Compound; Case; Functional; Remark; Result
Pt(MeCp) adsorbed on Si-terminated PtSi(011) (axes b < a < c); -; rev-vdW-DF2; -; "q_ads (Bader) -0.97 e; work-function difference between the surface with and without the adsorbate, one adsorbate per 1.58 nm² -0.55 eV; largest harmonic frequency of the adsorbed species 3113 cm-1"
Mo(CO)6 adsorbed on amorphous SiO2 with 4.1 OH per nm²; coverage 0.69 per nm², intact; r2SCAN+rVV10; "one small patch, and a learned potential made the glass; the surface is metastable, as it has a lower form"; "adsorbate net charge from Bader analysis 0.00 e; adsorption-induced change in vacuum level, ΔE_vac 0.09 eV"